With B3LYP, we obtain for ZnB2GeO6 (R-3) an average volume per atom of 9.0 Å³ per atom.
With r2SCAN meta-GGA, we obtain for Hf2ZrAgN (P4/mmm) an average volume per atom of 17.3 Å³ per atom.
Calculations on MgY2Sc (P4/mmm) with MS-B86bl yield an average volume per atom of 29.1 Å³ per atom.
With MS1, we obtain for Er2PdAg (P4/mmm) an average volume per atom of 21.8 Å³ per atom.
Calculations on Cs3LaSc2S6 (Cm) with DFT-LDA yield an average volume per atom of 26.2 Å³ per atom.
With r²SCAN+SOC, we obtain for YTi3Al8 (R3m) an average volume per atom of 17.0 Å³ per atom.
Calculations on Ge5SSe3Te (R3m) (at 6 GPa) with DFT-LDA yield an average volume per atom of 19.9 Å³ per atom.
Calculations on ordered Hf1.5Zr0.5Sn (P-4m2) with rev-vdW-DF2 yield an average volume per atom of 22.8 Å³ per atom.
Calculations on SrMgO2 (P4/nmm) with r2SCAN meta-GGA yield an average volume per atom of 13.7 Å³ per atom.
Calculations on TaCu (P-6m2) with GGA-PBEsol yield an average volume per atom of 15.0 Å³ per atom.
Calculations on ordered Cs0.5Rb0.5O (Imm2) with MACE-MPA-0 (machine-learned potential) yield an average volume per atom of 25.9 Å³ per atom.
Calculations on TaRu3B (Pm-3m) with GGA-PBEsol yield an average volume per atom of 13.1 Å³ per atom.
Calculations on Ti2CoIn (F-43m) with r2SCAN meta-GGA (remark: doubtful) yield an average volume per atom of 16.0 Å³ per atom.
With AM05, we obtain for CaAuZn2Sn (I4mm) an average volume per atom of 21.0 Å³ per atom.
With MACE-MPA-0 (machine-learned potential), we obtain for Pd2AuSn (Fm-3m) an average volume per atom of 17.4 Å³ per atom.
With PET-OMat-S (machine-learned potential), we obtain for TiWCu (P4/nmm) an average volume per atom of 14.8 Å³ per atom.